formula & symmetry & case & theory & remark & result & measured \\
\hline
GeBr$_{4}$ & P2$_{1}$/c & (001) biaxial strain, ε = +1.5% & LDA & - & energy difference ΔE with respect to the unstrained lattice 0.852 meV atom⁻¹; mean biaxial stress (tension positive) 0.284 GPa & - \\
HGaO2 & Pa-3 & - & MACE-MPA-0 (machine-learned potential) & - & energy difference ΔE with respect to the Pmn21 phase 99.33 meV atom⁻¹ & - \\
Pd$_{3}$Ru$_{3}$GeSi$_{2}$ & P$\bar{6}$ & - & PBEsol & - & V/N 14.0 Å³/atom & - \\
SiGe3O8 & Immm & - & LDA & - & hole effective mass (harmonic mean over directions) 1.246 m0 & - \\
Sn$_{3}$GeO$_{8}$ & Pmmm & - & PBEsol & - & ΔH$_{f}$ -1.59 eV/atom & - \\
CdCuSn2O6 & R3 & - & MACE-MPA-0 (machine-learned potential) & without LO-TO splitting & maximum zone-center phonon frequency (no LO-TO splitting) 552 cm^-1 & - \\
Tl$_{2}$CO$_{3}$ & C2/m & (010) biaxial strain, ε = +3% & AM05 & doubtful & hole effective mass (harmonic mean over directions) 3.485 m0 & - \\
TiHfCN & P4/mmm & (001) biaxial strain, ε = +2% & PBE & - & lattice constant a 3.246 Å; lattice constant c 4.376 Å; density 9.089 g/cm³; mean nearest-neighbor separation 2.188 Å; shortest Hf–neighbor distance in the first coordination shell 2.188 Å; largest Hf–ligand distance in the first coordination shell 2.295 Å & - \\
In$_{4}$GaAlP$_{6}$ & Cm & - & HSE06 & - & calculated minimum direct band gap 1.913 eV & - \\
NbWAl & P$\bar{6}$m2 & - & rev-vdW-DF2 & - & V/N 16.7 Å³/atom & - \\
lonsdaleite (C) & P63/mmc & - & MACE-MPA-0 (machine-learned potential) & without LO-TO splitting & maximum zone-center phonon frequency (no LO-TO splitting) 1233 cm^-1 & C (diamond, Fd-3m): highest zone-centre phonon 1332 cm⁻¹ (single crystal, T2g, Raman) \\
Hf4ZrN5 & Immm & +1.5% biaxial strain in the (001) plane, other dimensions held & PET-OMAD-S (machine-learned potential) & - & energy difference ΔE with respect to the unstrained lattice 9.908 meV atom⁻¹; mean biaxial stress (tension positive) 8.686 GPa & - \\